DFT results

Crystal  Space group  Case  Functional  Energy relative to the unstrained cell [meV/atom]  Mean in-plane stress, positive in tension [GPa]
WMoO6  P4/n  +0.5% biaxial strain in the (001) plane  SevenNet-l3i5 (machine-learned potential)  0.205  0.511